DFT results

Crystal & Symmetry & System & Method & Remark & Result \\
\hline
amorphous HfO$_{2}$ with 6.7×10¹⁴ OH/cm² & - & reaction PhCOOH → C7H5O2* + H* (by O-H scission; PhCOOH = benzoic acid), slab cell with a surface area of 1.19 nm² & r2SCAN+rVV10 & one patch of a glass that a learned potential made; other bonds change too & product-state length of the newly formed H–O bond 0.98 angstrom; product-state length of the newly formed O–Hf bond 2.26 angstrom \\
bare Cu(111) & - & reaction [C2H3O2]* + MoO2Cl2 → Cl* + [C2H3O2]MoO2Cl* at a full inhibitor layer of acetic acid (bound by AcOH → C2H3O2* + ½ H2; 6.7 per nm²), 1.48 nm² cell & r2SCAN+rVV10 & not checked against measurements; from a constrained structure, not a true saddle; the top may be a constrained point on the way into the layer & energy of the transition state with respect to the separated reactants -0.10 eV \\
decomposition of the NO adsorbate to N and O adatoms on silicon-terminated Mo$_{5}$Si$_{3}$(110) & - & - & RPBE//rev-vdW-DF2 & not checked against measurements & reaction energy relative to isolated adsorbed species, without coadsorbate interactions -2.61 eV \\
bcc Mo Σ9 (221)[1-10] symmetrical tilt grain boundary containing S & - & dopant on Mo site, 3.36 dopant atoms/nm² & DFT-r2SCAN & - & minimum S-Mo internuclear distance 2.35 angstrom; Bader charge on the sulfur solute -1.22 e; expansion normal to the boundary relative to the clean boundary -0.18 angstrom \\
AlB$_{2}$ & P6/mmm & (0001) surface orientation, in-plane transport direction orthogonal to [11-20], no grain boundaries, purely diffuse surface scattering & r2SCAN + a Boltzmann size-effect model & not checked against measurements; its bulk resistivity comes from a calculation that missed its lab check & ρ(295 K) of a square wire, w = h = 5 nm 26.7 μΩ-cm; ρ(295 K) of a square wire, w = h = 10 nm 15.6 μΩ-cm; ρ(295 K) of a square wire, w = h = 20 nm 9.84 μΩ-cm \\
bare W(110) & - & surface W atom (bonded to 10 W, and to N of the adsorbate; level with the adsorbate-free surface's top heavy atom) beside reacted NF3 (split into N (on W) and 3 × F (on W)), coverage 0.88 per nm² & RPBE ΔSCF on r2SCAN+rVV10 geometries & its lab check passed, but had no case like this; other products may be lower & W 4f7/2 binding energy (referenced to the Fermi level, calibrated to one measured line) 31.30 eV; E$_{B}$(W 4f7/2) − E$_{B}$(substrate W 4f7/2) -0.09 eV \\
thermal ALD of Ru on Ru(0001) from Ru(acac)2(CO)2, then Si2H6 & - & doses: 10 Pa for 2 s then 100 Pa for 10 s, with 5 s purges, acac: acetylacetonate & a mean-field microkinetic model on rev-vdW-DF2 (worse than guessing on published processes) & this model missed its lab check; the model has no sink for the precursor's carbon, so any that stays limits growth; no growth of Ru, with solid SiC favoured; that may be false, as this functional puts deposition too far uphill & net per-cycle Ru growth at 200 °C 0.00 atoms/nm²; net per-cycle Ru growth at 300 °C 0.00 atoms/nm²; net per-cycle Ru growth at 400 °C 0.00 atoms/nm² \\
bare NiAl(110) & - & surface Ni atom (bonded to 6 Al and 3 Ni, and to S of the adsorbate; 0.2 Å below the adsorbate-free surface's top heavy atom) beside reacted SOCl2 (split into OS (on Al and Ni) and 2 × Cl (on Al and Ni)), coverage 1.08 per nm² & r2SCAN on r2SCAN+rVV10 geometries & other products may be lower & Bader atomic charge q(Ni) in the electronic ground state -1.42 e; Ni Bader charge (core-hole state, incl. hole charge) -0.75 e \\